Compound	System	Method	Remark	Result
Pt(111) surface, no adsorbates or surface termination groups	reaction NMe2* + H* → HNMe2 (ligand's removal by adsorbed hydrogen; following HNMe2 → NMe2* + H*), surface cell area 1.07 nm²	transition-state theory on RPBE//r2SCAN+rVV10	not checked against measurements; its electronic state is in doubt	log10 of the rate constant in s⁻¹ at 100 °C 9.0; log10 of the rate constant in s⁻¹ at 200 °C 10.0; log10 of the rate constant in s⁻¹ at 300 °C 10.7; log10 of the rate constant in s⁻¹ at 400 °C 11.1
NH2/NH-terminated β-Si3N4(0001) (6.0 and 6.0 nm⁻², respectively)	reaction N-H* + SiHMe3 → N-SiMe3* + H2 (first ligand exchange), 1.50 nm² surface cell	transition-state theory on HSE06-D3(BJ)//r2SCAN+rVV10 with a CCSD(T) cluster correction	r2SCAN+rVV10 missed its lab check on barriers	log_10 k(300 °C) for barrier crossing by the adsorbed reactant (k in s⁻¹) -4.3; log_10 k(400 °C) for barrier crossing by the adsorbed reactant (k in s⁻¹) -2.0
pristine Si(001)(2×1)	reaction SiH3Cl(g) → SiH2Cl* + H* (dissociative adsorption) at facing atoms of two dimer rows (bare Si and bare Si), 2.36 nm² surface cell	transition-state theory on HSE06-D3(BJ)//r2SCAN+rVV10	r2SCAN+rVV10 missed its lab check on barriers	log_10 k(400 °C) for barrier crossing by the adsorbed reactant (k in s⁻¹) 10.7; log_10 k(600 °C) for barrier crossing by the adsorbed reactant (k in s⁻¹) 10.8; log_10 k(800 °C) for barrier crossing by the adsorbed reactant (k in s⁻¹) 10.9
hydroxylated (0001) slab of hexagonal La2O3 bearing 10.0 OH per square nanometer of surface	reaction O-H* + O-Ta(NMe2)4* → (O)2Ta(NMe2)3* + HNMe2 (later ligand exchange; following O-H* + Ta(NMe2)5 → O-Ta(NMe2)4* + HNMe2; the grafted Ta is bonded to one O of the surface), surface cell area 1.20 nm²	transition-state theory on ωB97M-V//r2SCAN+rVV10	r2SCAN+rVV10 missed its lab check on barriers; the products lie above the transition state; this method's largest rise lies between other states	log10 of the rate constant in s⁻¹ at 100 °C 8.1; log10 of the rate constant in s⁻¹ at 200 °C 9.0; log10 of the rate constant in s⁻¹ at 300 °C 9.6; log10 of the rate constant in s⁻¹ at 400 °C 10.1
otherwise H-covered Ge(110)	reaction SnH3* + H* → SnH2* + H2(g) (elimination from an adsorbed fragment; the group's H leaves with the other site's H) at two bonded surface atoms (Ge-SnH3 and Ge-H), 1.36 nm² cell	transition-state theory on HSE06-D3(BJ)//r2SCAN+rVV10 with a CCSD(T) cluster correction	not checked against measurements	log10 of the rate constant in s⁻¹ at 300 °C -2.3; log10 of the rate constant in s⁻¹ at 400 °C 0.0; log10 of the rate constant in s⁻¹ at 500 °C 1.7
NH2/H-terminated GaN(10-10) (one NH2 per surface Ga, one H per surface N)	etch step *Ga + *NH + HF(g) + H2O(g) → *Ga-F + *NH-H + H2O(g) (HF splitting its H-F bond over Ga and NH, with H2O as the proton's relay), 0.99 nm² supercell	transition-state theory on HSE06-D3(BJ)//r2SCAN+rVV10	not checked against measurements; a lower path may exist; the products lie above the transition state	log10 of the forward rate constant (s⁻¹) at 25 °C, starting from the adsorbed reactant -32.9; log10 of the forward rate constant (s⁻¹) at 250 °C, starting from the adsorbed reactant -13.0; log10 of the forward rate constant (s⁻¹) at 600 °C, starting from the adsorbed reactant -2.4
hydroxylated monoclinic ZrO2(-111), with 2.3 terminal OH, 2.3 bridging OH and 2.3 H2O per nm²	reaction O-H* + Sn(NMe2)4 → O-Sn(NMe2)3* + HNMe2 (first ligand exchange), 1.33 nm² cell	transition-state theory on ωB97M-V//r2SCAN+rVV10	r2SCAN+rVV10 missed its lab check on barriers; a barrierless path may exist; a lower path may exist; the products lie above the transition state	base-10 logarithm of the rate constant (s⁻¹) at 100 °C, with the adsorbed state as the initial state 11.7; base-10 logarithm of the rate constant (s⁻¹) at 200 °C, with the adsorbed state as the initial state 11.9; base-10 logarithm of the rate constant (s⁻¹) at 300 °C, with the adsorbed state as the initial state 12.1; base-10 logarithm of the rate constant (s⁻¹) at 400 °C, with the adsorbed state as the initial state 12.2
AlN(10-10) surface with one NH2 bonded to each topmost Al atom and one H to each topmost N atom	reaction N-H* + SiH2(NEt2)2 → N-SiH2(NEt2)* + HNEt2 (first ligand exchange), 0.93 nm² surface cell	transition-state theory on HSE06-D3(BJ)//r2SCAN+rVV10	r2SCAN+rVV10 missed its lab check on barriers; a higher saddle may lie on the way; crowded by its periodic images	log_10 k(100 °C) for barrier crossing by the adsorbed reactant (k in s⁻¹) 1.1; log_10 k(200 °C) for barrier crossing by the adsorbed reactant (k in s⁻¹) 3.3; log_10 k(300 °C) for barrier crossing by the adsorbed reactant (k in s⁻¹) 4.7; log_10 k(400 °C) for barrier crossing by the adsorbed reactant (k in s⁻¹) 5.7